First-principles data

At the r2SCAN+rVV10 shifted to the HSE06 gap level, C20H15N3O2 (space group P-1) shows a refractive index at 589 nm (at 45° from c) of 1.75, a refractive index at 589 nm (at 40° from b) of 1.86 and a refractive index at 589 nm (at 22° from a) of 2.17. At the r2SCAN + SOC level, Co₃Rh (space group No. 194) shows a magnetic anisotropy constant of 0.14 MJ/m³, a magnetic anisotropy energy of 0.014 meV per magnetic atom, a magnetic anisotropy field of 0.22 T, a magnetic hardness parameter of 0.26, a bound on the energy product of 247 kJ/m³ and a spin magnetisation of 1.62 T.